1. Fe$_2$Co$_2$PtNi(010) surface [Amm2], 5.5 Å thick layer: PBEsol surface energy per unit area 2.71 J m⁻²
2. ordered PtGe$_{0.5}$Si$_{0.5}$(001) surface [P2$_1$/c], 7.3 Å thick layer: LDA (remark: doubtful: it includes the strain energy of another functional's geometry) surface energy per unit area 1.58 J m⁻²
3. orthorhombic ZnSb [Pbca], (010) surface, 7.8 Å film: SevenNet-0 (machine-learned potential) surface energy per unit area 0.23 J m⁻²
4. layered LiTiO$_2$(11$\bar{2}$0) surface, 8.6 Å thick layer: MACE-MPA-0 (machine-learned potential) surface energy per unit area 1.16 J m⁻²
5. ordered PbS$_{0.2}$Se$_{0.4}$Te$_{0.4}$(11$\bar{2}$0) surface [R3m], 8.8 Å thick layer: r2SCAN surface energy per unit area 0.28 J m⁻²
6. Sr$_2$InPO$_6$(110) surface [Fm$\bar{3}$m], 5.4 Å thick layer: PET-OMat-S (machine-learned potential) surface energy per unit area 0.37 J m⁻²
7. TaWN$_2$(11$\bar{2}$0) surface [P3m1], 4.5 Å thick layer: PBEsol (remark: doubtful: the reference from which the result counts may be unsound) surface energy per unit area 1.58 J m⁻²
8. Ti$_2$GaSeS$_2$(100) surface [C2], 14.1 Å thick layer: PBE (remark: doubtful: it includes the strain energy of another functional's geometry) surface energy per unit area -0.07 J m⁻²
9. Mg2SnS3 [Immm], (010) surface, 11.0 Å film: SevenNet-l3i5 (machine-learned potential) surface energy per unit area 0.11 J m⁻²
10. CuPt-ordered In$_{0.5}$Ga$_{0.5}$As(11$\bar{2}$0) surface, 4.2 Å thick layer: SCAN (remark: doubtful: it includes the strain energy of another functional's geometry) surface energy per unit area 0.47 J m⁻²
11. ZrMo$_2$N$_3$(10$\bar{1}$0) surface [P6$_3$22], 13.0 Å thick layer: LDA surface energy per unit area 2.58 J m⁻²
12. ordered Sn$_{0.5}$Ge$_{0.5}$O$_2$(010) surface [Cmmm], 13.3 Å thick layer: PW91 (remark: doubtful: it includes the strain energy of another functional's geometry) surface energy per unit area 0.92 J m⁻²
13. Pt$_2$Si$_3$(0001) surface [P6$_3$/mmc], 6.0 Å thick layer: r2SCAN surface energy per unit area 1.32 J m⁻²
14. TiGeSi(001) surface [C2/c], 4.3 Å thick layer: LDA (remark: doubtful: it includes the strain energy of another functional's geometry) surface energy per unit area 1.88 J m⁻²
15. In$_3$P$_2$As(100) surface [I$\bar{4}$m2], 6.4 Å thick layer: MACE-MPA-0 (machine-learned potential) surface energy per unit area 0.54 J m⁻²
16. In (indium) [I4/mmm], (100)-oriented surface, 13.4 Å thick layer: PBEsol surface energy per unit area 0.51 J m⁻² [experimental value: In (I4/mmm): mean surface energy 0.63 J/m² (generally measured just below the melting point)]
17. Li$_3$PSe$_4$ (lithium tetraselenophosphate) [I$\bar{4}$2m], (100)-oriented surface, 6.0 Å thick layer: RPBE+D3 (remark: doubtful: it includes the strain energy of another functional's geometry) surface energy per unit area 0.49 J m⁻²
18. TaNb$_2$WO$_8$(010) surface [Cmm2], 7.0 Å thick layer: SevenNet-0 (machine-learned potential) surface energy per unit area 0.77 J m⁻²
19. cubic indium nitride(110) surface, 8.9 Å thick layer: LDA surface energy per unit area 1.63 J m⁻²
20. ordered CoGa$_{0.5}$Al$_{0.5}$(110) surface [P4/mmm], 4.1 Å thick layer: SevenNet-l3i5 (machine-learned potential) surface energy per unit area 1.57 J m⁻²
21. YNbO4 [P2/c], (001) surface, 10.6 Å film: MACE-MPA-0 (machine-learned potential) surface energy per unit area 0.83 J m⁻²
22. MgIn5 [P-62m], (10-10) surface, 5.0 Å film: r2SCAN (remark: doubtful: it includes the strain energy of another functional's geometry) surface energy per unit area 0.48 J m⁻²
23. Ag [Fm-3m], (111) surface, 9.4 Å film: SevenNet-0 (machine-learned potential) surface energy per unit area 0.73 J m⁻² [experimental value: Ag (Fm-3m): mean surface energy 1.14 J/m² (crystal-vapour)]
24. Zr$_2$CSi(010) surface [Pmc2$_1$], 15.1 Å thick layer: PBEsol surface energy per unit area 2.23 J m⁻²
25. rocksalt titanium nitride(001) surface [Fm$\bar{3}$m], 6.4 Å thick layer: PBE surface energy per unit area 1.21 J m⁻²
26. ordered W$_{0.5}$Mo$_{0.5}$Si$_2$(100) surface [C2/m], 3.9 Å thick layer: PBEsol surface energy per unit area 2.64 J m⁻²
27. rutile-type vanadium(II) fluoride(001) surface, 6.5 Å thick layer: PBEsol surface energy per unit area 1.06 J m⁻²
28. ordered Na$_2$S$_{0.5}$Se$_{0.5}$(101) surface [P4/mmm], 7.7 Å thick layer: SevenNet-l3i5 (machine-learned potential) surface energy per unit area 0.19 J m⁻²
29. β-tin-type InSb [I-4m2], (100) surface, 8.7 Å film: CHGNet 0.3.0 (machine-learned potential) surface energy per unit area 0.13 J m⁻²
30. TaSiC$_2$(11$\bar{2}$0) surface [R3m], 4.8 Å thick layer: PBEsol surface energy per unit area 2.12 J m⁻²
31. Ga3P2As [P3m1], (11-20) surface, 7.7 Å film: PET-MAD-S 1.6 (machine-learned potential) surface energy per unit area 0.78 J m⁻²
32. Pt$_3$Au$_2$Cu(100) surface [C2/m], 12.7 Å thick layer: EAM (force field) surface energy per unit area 1.88 J m⁻²